First-principles data

binary-encounter-Bethe (BEB) theory on G0W0 levels//ωB97X-D3(BJ) gives gaseous SiMe3(OPh) (name: trimethyl(phenoxy)silane) (remark: this method missed its lab check) a total electron ionization (EI) cross-section maximum of 28.3 Å².
binary-encounter-Bethe (BEB) theory on Hartree-Fock orbitals with an ωB97M-V threshold gives gaseous Si(CH2tBu)Cl3 (name: trichloro(neopentyl)silane) (remark: this method missed its lab check) a total electron ionization (EI) cross-section maximum of 24.0 Å².
binary-encounter-Bethe (BEB) theory on Hartree-Fock orbitals with an ωB97M-V threshold gives gaseous AsF3 (name: arsenic trifluoride) (remark: this method missed its lab check) a total electron ionization (EI) cross-section maximum of 5.48 Å².
binary-encounter-Bethe (BEB) theory on G0W0 levels//ωB97X-D3(BJ) gives gaseous Ru(iPrCp)2 (name: bis(isopropylcyclopentadienyl)ruthenium) (remark: not checked against measurements) a total electron ionization (EI) cross-section maximum of 50.2 Å² and an electron energy at the ionization cross section maximum of 70 eV.
binary-encounter-Bethe (BEB) theory on Hartree-Fock orbitals with an ωB97M-V threshold gives gaseous BCl2(acac) (name: (acetylacetonato)dichloroborane) (remark: this method missed its lab check) a total electron ionization (EI) cross-section maximum of 20.7 Å².
binary-encounter-Bethe (BEB) theory on Hartree-Fock orbitals with an ωB97M-V threshold gives gaseous ZnMe(iBu) (name: isobutyl(methyl)zinc) (remark: this method missed its lab check) a total electron ionization (EI) cross-section maximum of 16.6 Å².
binary-encounter-Bethe (BEB) theory on G0W0 levels//ωB97X-D3(BJ) gives gaseous AsEt3 (name: triethylarsine) (remark: this method missed its lab check) a total electron ionization (EI) cross-section maximum of 23.0 Å².
binary-encounter-Bethe (BEB) theory on G0W0 levels//ωB97X-D3(BJ) gives gaseous WO2(OH)2 (name: dihydroxodioxotungsten) (remark: not checked against measurements) a total electron ionization (EI) cross-section maximum of 11.3 Å² and an electron energy at the ionization cross section maximum of 94 eV.
binary-encounter-Bethe (BEB) theory on G0W0 levels//ωB97X-D3(BJ) gives gaseous SiH2(SMe2) (name: (dimethyl sulfide)dihydridosilicon) (remark: this method missed its lab check) a total electron ionization (EI) cross-section maximum of 15.4 Å².
binary-encounter-Bethe (BEB) theory on Hartree-Fock orbitals with an ωB97M-V threshold gives gaseous La(NH2)(NMe2)2 (name: amidobis(dimethylamido)lanthanum) (remark: not checked against measurements) a total electron ionization (EI) cross-section maximum of 24.3 Å² and an electron energy at the ionization cross section maximum of 74 eV.
binary-encounter-Bethe (BEB) theory on Hartree-Fock orbitals with an ωB97M-V threshold gives gaseous SiH2(C2H4) (name: (ethylene)dihydridosilicon) (remark: this method missed its lab check) a total electron ionization (EI) cross-section maximum of 9.37 Å².
binary-encounter-Bethe (BEB) theory on G0W0 levels//ωB97X-D3(BJ) gives gaseous P(O)H2 (name: dihydridooxophosphorus) (remark: this method missed its lab check) a total electron ionization (EI) cross-section maximum of 5.66 Å².
binary-encounter-Bethe (BEB) theory on G0W0 levels//ωB97X-D3(BJ) predicts that gaseous NbF5(py) (name: pentafluoro(pyridine)niobium) (remark: not checked against measurements) has a total electron ionization (EI) cross-section maximum of 21.9 Å² and an electron energy at the ionization cross section maximum of 96 eV.
binary-encounter-Bethe (BEB) theory on Hartree-Fock orbitals with an ωB97M-V threshold gives gaseous GaH2(NMe3) (name: dihydrido(trimethylamine)gallium) (remark: this method missed its lab check) a total electron ionization (EI) cross-section maximum of 14.3 Å².
binary-encounter-Bethe (BEB) theory on Hartree-Fock orbitals with an ωB97M-V threshold gives gaseous SnMe3F (name: fluorotrimethyltin) (remark: this method missed its lab check) a total electron ionization (EI) cross-section maximum of 13.1 Å².
binary-encounter-Bethe (BEB) theory on G0W0 levels//ωB97X-D3(BJ) gives gaseous EtCpH (name: 1-ethylcyclopentadiene) (remark: this method missed its lab check) a total electron ionization (EI) cross-section maximum of 18.4 Å².
binary-encounter-Bethe (BEB) theory on Hartree-Fock orbitals with an ωB97M-V threshold predicts that gaseous SiCl2(NCO) (name: dichloro(isocyanato)silicon) (remark: this method missed its lab check) has a total electron ionization (EI) cross-section maximum of 12.3 Å².
binary-encounter-Bethe (BEB) theory on G0W0 levels//ωB97X-D3(BJ) predicts that gaseous AlMe (name: methylaluminium) (remark: this method missed its lab check) has a total electron ionization (EI) cross-section maximum of 7.46 Å².
binary-encounter-Bethe (BEB) theory on Hartree-Fock orbitals with an ωB97M-V threshold gives gaseous AsH(vinyl) (name: hydrido(vinyl)arsenic) (remark: this method missed its lab check) a total electron ionization (EI) cross-section maximum of 9.21 Å².
binary-encounter-Bethe (BEB) theory on G0W0 levels//ωB97X-D3(BJ) gives gaseous IrF2(NH2) (name: amidodifluoroiridium) (remark: not checked against measurements) a total electron ionization (EI) cross-section maximum of 11.6 Å² and an electron energy at the ionization cross section maximum of 88 eV.
binary-encounter-Bethe (BEB) theory on G0W0 levels//ωB97X-D3(BJ) predicts that gaseous MoCl2(CO)3 (name: tricarbonyldichloromolybdenum) (remark: not checked against measurements; a ground state's spin is unsure) has a total electron ionization (EI) cross-section maximum of 20.8 Å² and an electron energy at the ionization cross section maximum of 79 eV.
binary-encounter-Bethe (BEB) theory on Hartree-Fock orbitals with an ωB97M-V threshold predicts that gaseous TeCl(NEtMe) (name: chloro(ethylmethylamido)tellurium) (remark: this method missed its lab check) has a total electron ionization (EI) cross-section maximum of 18.0 Å².
binary-encounter-Bethe (BEB) theory on G0W0 levels//ωB97X-D3(BJ) gives gaseous Zn(SiCl3)Cl (name: chloro(trichlorosilyl)zinc) (remark: this method missed its lab check) a total electron ionization (EI) cross-section maximum of 18.7 Å².
binary-encounter-Bethe (BEB) theory on Hartree-Fock orbitals with an ωB97M-V threshold predicts that gaseous SnCl(OH)3 (name: chlorotrihydroxotin) (remark: this method missed its lab check) has a total electron ionization (EI) cross-section maximum of 10.9 Å².
binary-encounter-Bethe (BEB) theory on G0W0 levels//ωB97X-D3(BJ) predicts that gaseous SeEt2 (name: diethylselenium) (remark: this method missed its lab check) has a total electron ionization (EI) cross-section maximum of 17.0 Å².
binary-encounter-Bethe (BEB) theory on G0W0 levels//ωB97X-D3(BJ) predicts that gaseous IrCp(CO)(PMe3) (name: carbonyl(cyclopentadienyl)(trimethylphosphine)iridium) (remark: not checked against measurements) has a total electron ionization (EI) cross-section maximum of 37.4 Å² and an electron energy at the ionization cross section maximum of 70 eV.
binary-encounter-Bethe (BEB) theory on G0W0 levels//ωB97X-D3(BJ) gives gaseous AlFBr (name: bromofluoroaluminium) (remark: this method missed its lab check) a total electron ionization (EI) cross-section maximum of 8.12 Å².
binary-encounter-Bethe (BEB) theory on G0W0 levels//ωB97X-D3(BJ) gives gaseous Se(SiMe3)2 (name: bis(trimethylsilyl)selenium) (remark: this method missed its lab check) a total electron ionization (EI) cross-section maximum of 31.4 Å².
binary-encounter-Bethe (BEB) theory on Hartree-Fock orbitals with an ωB97M-V threshold gives gaseous GaMe2(NiPr2) (name: (diisopropylamido)dimethylgallium) (remark: this method missed its lab check) a total electron ionization (EI) cross-section maximum of 27.0 Å².
binary-encounter-Bethe (BEB) theory on G0W0 levels//ωB97X-D3(BJ) gives gaseous CoI(CO)3 (name: tricarbonyliodocobalt) (remark: not checked against measurements; a ground state's spin is unsure) a total electron ionization (EI) cross-section maximum of 17.4 Å² and an electron energy at the ionization cross section maximum of 84 eV.
binary-encounter-Bethe (BEB) theory on G0W0 levels//ωB97X-D3(BJ) predicts that gaseous Pt(MeCp)HMe2 (name: hydridodimethyl(methylcyclopentadienyl)platinum) (remark: not checked against measurements) has a total electron ionization (EI) cross-section maximum of 29.7 Å² and an electron energy at the ionization cross section maximum of 71 eV.
binary-encounter-Bethe (BEB) theory on Hartree-Fock orbitals with an ωB97M-V threshold predicts that gaseous Si(NHtBu) (name: (tert-butylamido)silicon) (remark: this method missed its lab check) has a total electron ionization (EI) cross-section maximum of 16.5 Å².